InGaZnO₄ (amorphous, low density, 4.75 g/cm³), O atom (bonded to 2 In and 1 Zn at 1.99 to 2.09 Å), quenched structure 7, no defects by r2SCAN (remark: such values missed their lab check; a learned potential made the glass) -> ¹⁷O quadrupole coupling constant (C_Q) 4.74 MHz, quadrupole asymmetry parameter η 0.81
amorphous In-Ga-Zn-O (In:Ga:Zn = 3:1:1), O atom (bonded to 3 In and 1 Zn; 2.96 Å from the defect) at an O vacancy (charge +2; the missing O was bonded to 2 In and 1 Zn; nearest metals In at 2.6 Å, In at 2.6 Å, Zn at 2.9 Å, Ga at 3.1 Å and In at 3.5 Å) by LAK on r²SCAN geometries (remark: such values missed their lab check; a learned potential made the glass; includes a lasting rearrangement of the glass) -> ¹⁷O quadrupole coupling constant (C_Q) -2.87 MHz
amorphous oxide of In and Ga in the atomic ratio 1:2, O atom (bonded to 3 Ga; 2.59 Å from the defect) at interstitial H (charge -1; as H on metal; nearest metals In at 1.8 Å, Ga at 2.1 Å, Ga at 3.1 Å, Ga at 3.4 Å and Ga at 3.7 Å) by LAK on r²SCAN geometries (remark: such values missed their lab check; a learned potential made the glass; usually not the lowest form at this charge) -> ¹⁷O quadrupole coupling constant (C_Q) 4.92 MHz
Ga₂O₃ in the amorphous state, O atom (bonded to 3 Ga; 2.68 Å from the defect) at interstitial H (charge -1; as a hydroxyl; nearest metals Ga at 2.4 Å, Ga at 2.5 Å, Ga at 2.5 Å, Ga at 2.6 Å and Ga at 2.7 Å) by HSE06 on r²SCAN geometries (remark: such values missed their lab check; a learned potential made the glass; metals trap two of the electrons, and in HSE06 such forms are almost never as stable as charge +1; includes a lasting rearrangement of the glass) -> ¹⁷O quadrupole coupling constant (C_Q) 5.60 MHz
amorphous In-Ga-Zn oxide (In:Ga:Zn = 1:1:2), O atom (bonded to 1 In and 3 Zn; 3.94 Å from the defect) at interstitial H (charge -1; as a hydroxyl; nearest metals Zn at 2.3 Å, In at 2.5 Å, In at 2.8 Å, Zn at 2.8 Å and Ga at 3.1 Å) by r2SCAN (remark: such values missed their lab check; a learned potential made the glass; it may ionize in a larger cell; metals trap two of the electrons, and in HSE06 such forms are almost never as stable as charge +1; includes a lasting rearrangement of the glass) -> ¹⁷O quadrupole coupling constant (C_Q) -2.88 MHz, quadrupole asymmetry parameter η 0.51
amorphous oxide of In and Zn in the atomic ratio 1:2, O atom (bonded to 1 In and 3 Zn; 2.94 Å from the defect) at an O vacancy holding one H (charge +1; as H on metal; the missing O was bonded to 3 In and 1 Zn; nearest metals Zn at 2.1 Å, In at 2.1 Å, In at 2.6 Å, In at 3.1 Å and In at 3.2 Å) by LAK on r²SCAN geometries (remark: such values missed their lab check; a learned potential made the glass) -> ¹⁷O quadrupole coupling constant (C_Q) 0.89 MHz
amorphous In-Ga-Zn-O (In:Ga:Zn = 3:1:2), O atom (neighbours Ga at 1.87 Å (which has 4 O), In at 2.21 Å (5 O), In at 2.34 Å (5 O), In at 2.52 Å (6 O); 2.53 Å from the defect) at an O vacancy holding one H (charge +1; as H on metal; the missing O was bonded to 2 In, 1 Ga and 1 Zn; nearest metals Zn at 2.0 Å, In at 2.1 Å, Ga at 2.3 Å, In at 2.5 Å and Zn at 3.2 Å) by HSE06 on r²SCAN geometries (remark: such values missed their lab check; a learned potential made the glass) -> ¹⁷O quadrupole coupling constant (C_Q) -2.41 MHz, quadrupole asymmetry parameter η 0.52
amorphous In-Ga-Zn oxide (In:Ga:Zn = 4:2:3), O atom (bonded to 2 In and 2 Zn; 3.31 Å from the defect) at interstitial H (charge -1; as a hydroxyl; nearest metals Zn at 2.4 Å, In at 2.6 Å, In at 2.6 Å, In at 3.0 Å and In at 3.0 Å) by r2SCAN (remark: such values missed their lab check; a learned potential made the glass; it may ionize in a larger cell; metals trap two of the electrons, and in HSE06 such forms are almost never as stable as charge +1; includes a lasting rearrangement of the glass) -> ¹⁷O quadrupole coupling constant (C_Q) -2.59 MHz, quadrupole asymmetry parameter η 0.58